When an O dangling bond (one Al back-bond) near the a-Al2O3/1L-MoS2 interface (0.3 Å into the amorphous Al2O3 from interface 2) is calculated with r2SCAN+rVV10 (remark: one site in one model; a metastable level in HSE06; includes a wider rearrangement of the stack; the carrier is trapped on other atoms nearby; not converged with the cell's size; the same calculation in HSE06 missed its lab check), the trap level E_t(+1/0) measured from E_V of the MoS2 monolayer is 1.39 eV.
We ran HSE06+D3(BJ) on Cl on S's site with added H near the interface of amorphous HfO2 on monolayer MoS2 (1.3 Å into the monolayer MoS2 from interface 1) (remark: one site in one model; one charge is only metastable; this method missed its lab check) and found that its trap level E_t(0/-1) measured from E_V of the MoS2 monolayer is 2.33 eV and its trap level E_t(-1/-2) measured from E_V of the MoS2 monolayer is 2.49 eV.
When a Mo vacancy near the interface of h-BN on monolayer MoS2 (3.1 Å into the monolayer MoS2 from interface 2, at a site bonded to 6 S) is calculated with r2SCAN+rVV10 (remark: one site in one model; one charge is only metastable; the carrier is trapped on other atoms nearby; not converged with the cell's size; the same calculation in HSE06 missed its lab check), the trap level E_t(-2/-3) measured from E_V of the MoS2 monolayer is 2.10 eV.
When an O dangling bond (one Si back-bond) near the a-SiO2/1L-MoS2 interface (0.5 Å into the amorphous SiO2 from interface 1) is calculated with r2SCAN+rVV10 (remark: one site in one model; a metastable level in HSE06; includes a wider rearrangement of the stack; not converged with the cell's size; the same calculation in HSE06 missed its lab check), the trap level E_t(+1/0) measured from E_V of the MoS2 monolayer is 0.78 eV and the trap level E_t(0/-1) measured from E_V of the MoS2 monolayer is 0.57 eV.